| Formula | Symmetry | Method | Result |
|---|---|---|---|
| AgPSe$_{4}$ | P$\bar{1}$ | r2SCAN+rVV10 | average atomic basin volume of silver from Bader analysis 22.3 Å³; average atomic basin volume of phosphorus from Bader analysis 14.9 Å³; average atomic basin volume of selenium from Bader analysis 32.5 Å³ |
| KZn2AsH2 | P2_1/m | r2SCAN shifted to the HSE06 gap | n(589 nm) at 42° from c 2.29; refractive index n at 14° from [100] (λ = 589 nm) 2.40; refractive index along the b axis at 589 nm 2.47 |
| intermetallic Rb$_{2}$KBi$_{2}$ | C2/c | r2SCAN+rVV10 | distance between nearest bismuth atoms 2.98 Å; NN Rb–Bi separation 3.67 Å; NN K–Bi separation 3.79 Å |
| Rb2KPuCl6 | P2_1/c | r2SCAN+rVV10 | calculated smallest direct gap 1.16 eV; calculated band gap including spin-orbit coupling 1.00 eV |
| intermetallic CaPdGa$_{4}$ | Pmma | r2SCAN meta-GGA | n(Pd 4d) per atom summed over filled states 9.2; occupied Pd 4d band center relative to the Fermi level -4.43 eV; n(Ga 4s) per atom summed over filled states 1.2; occupied Ga 4s band center relative to the Fermi level -6.49 eV; n(Ga 4p) per atom summed over filled states 2.2; occupied Ga 4p band center relative to the Fermi level -3.67 eV |
| C$_{7}$H$_{9}$NO$_{6}$S | P$\bar{1}$ | r2SCAN+rVV10 | electron density-of-states effective mass 4.1 m_0; electron effective density of states (Nc) at room temperature 2.1e+20 per cm³; energy separation between the two lowest conduction bands 0.43 eV; hole effective mass m$_{h}$* 2.2 m_0; m*$_{DOS}$,h 3.4 m_0; effective density of states at the valence band edge at room temperature 1.6e+20 per cm³ |
| intermetallic Ta$_{2}$Nb$_{5}$Ga | I4/mmm | r2SCAN meta-GGA | density of states at the Fermi level with spin-orbit coupling 1.17 per eV per atom |
| intermetallic Y$_{2}$NiRh$_{3}$Ga$_{4}$ | P$\bar{4}$m2 | r2SCAN meta-GGA | mean Bader charge on yttrium atoms 1.80 e; mean Bader charge on nickel atoms -0.42 e; mean Bader charge on rhodium atoms -1.23 e; mean Bader charge on gallium atoms 0.13 e |
| iron vanadium oxide (FeVO$_{4}$) | P$\bar{1}$ | r2SCAN+U+rVV10 | electron density-of-states effective mass 12 m_0; electron effective density of states (Nc) at room temperature 1.1e+21 per cm³; spacing of the two lowest conduction bands in the spin channel of the CBM 0.01 eV; hole effective mass m$_{h}$* 3.8 m_0; m*$_{DOS}$,h 7.1 m_0; effective density of states at the valence band edge at room temperature 4.8e+20 per cm³ |
| rubidium barium neptunium oxide (Rb$_{2}$Ba$_{2}$NpO$_{6}$) | C2/m | r2SCAN shifted to the HSE06 gap | long-wavelength refractive index 1.77; optical permittivity ε$_{opt}$ 3.12; index of refraction at 589 nm 1.80; birefringence in the long-wavelength limit 0.090; optical birefringence at 589 nm 0.098; Abbe coefficient 36 |
| intermetallic Sc$_{4}$NiRh | C2/c | r2SCAN meta-GGA | wavelength of the dip in reflectivity 510 nm; reflectance R(λ$_{dip}$) 44 % |
| intermetallic Ta$_{12}$W | R$\bar{3}$m | r2SCAN meta-GGA | ΔE$_{f}$ 0.07 eV atom⁻¹ |
| silver lead copper fluoride (Ag$_{2}$PbCuF$_{8}$) | P$\bar{1}$ | r2SCAN meta-GGA | volume per atom 14.7 A^3/atom |
| BaPd3In2 | P6/mmm | r2SCAN meta-GGA | n(Ba 5p) per atom summed over filled states 5.9; occupied Ba 5p band center relative to the Fermi level -13.97 eV; n(Pd 4d) per atom summed over filled states 9.4; occupied Pd 4d band center relative to the Fermi level -2.99 eV; n(In 5s) per atom summed over filled states 1.2; occupied In 5s band center relative to the Fermi level -6.00 eV |
| LaIrIn2 | Cmcm | r2SCAN meta-GGA | optical absorption per unit volume of a small spherical particle in water between 400 and 700 nm 13 μm²/μm³; optical absorption per unit volume of a small spherical particle in water between 700 and 1350 nm 5.9 μm²/μm³ |
| BaSrIn6 | P-6m2 | r2SCAN meta-GGA | width of the energy range where the principal components of Re ε differ in sign 0.00 eV; average interband contribution to Im(ε) in the 800–2500 nm range 40 |
| CoMn$_{2}$RhSi$_{2}$Ti$_{2}$ | P$\bar{4}$m2 | r2SCAN meta-GGA | electric field gradient V$_{zz}$ at Ti 0.68 ×10²¹ V/m²; EFG asymmetry parameter η at the Ti site 0.89; unsigned quadrupole coupling constant (QCC) of Ti 4.05 MHz; highest nuclear quadrupole resonance frequency of titanium 0.795 MHz; electric field gradient V$_{zz}$ at Co -0.58 ×10²¹ V/m²; EFG asymmetry parameter η at the Co site 0.00 |
| intermetallic TaPt$_{3}$Al$_{2}$ | P4/mmm | r2SCAN meta-GGA | unsigned quadrupole coupling constant (QCC) of Al 1.98 MHz; highest nuclear quadrupole resonance frequency of aluminum 0.595 MHz |
| strontium carbide (SrC$_{2}$) | Immm | r2SCAN meta-GGA | mean Bader charge on strontium atoms 1.59 e; mean Bader charge on carbon atoms -0.80 e |
| intermetallic RhPdAuSn | F$\bar{4}$3m | r2SCAN meta-GGA | reflectance at a wavelength of 450 nm 42 %; reflectance at a wavelength of 550 nm 50 %; reflectance at a wavelength of 633 nm 55 %; reflectance at a wavelength of 650 nm 56 % |
| ClPbSTl | P3m1 | r2SCAN+rVV10 | electron density-of-states effective mass 0.68 m_0; electron effective density of states (Nc) at room temperature 1.4e+19 per cm³; energy separation between the two lowest conduction bands 1.75 eV; hole effective mass m$_{h}$* 0.47 m_0; m*$_{DOS}$,h 0.56 m_0; effective density of states at the valence band edge at room temperature 1.1e+19 per cm³ |
| palladium platinum arsenide (Pd$_{2}$PtAs) | Cmcm | r2SCAN meta-GGA | PDOS(E$_{F}$) of palladium 4d orbitals per eV per atom of Pd 0.30; PDOS(E$_{F}$) of platinum 5d orbitals per eV per atom of Pt 0.29; PDOS(E$_{F}$) of arsenic 4s orbitals per eV per atom of As 0.091; PDOS(E$_{F}$) of arsenic 4p orbitals per eV per atom of As 0.32 |
| intermetallic BaMgIr | P4/nmm | r2SCAN meta-GGA | plasma frequency ω$_{p}$ 4.08 eV; Fermi velocity v$_{F}$ (rms) 5.48 ×10⁵ m/s; ρ$_{0}$ × λ 17.6 ×10⁻¹⁶ Ω m²; ħω_p,min 3.00 eV; Drude plasma energy (maximum over directions) 4.52 eV; electrical resistivity times electron mean free path (ρ·λ) for transport along the best axis 15.1 ×10⁻¹⁶ Ω m² |
| Sr3Cu4Ge4 | Immm | r2SCAN meta-GGA | lightness (L*) 73; a* -2; colour coordinate b* 9; chroma in the CIE L*a*b* colour space 9 |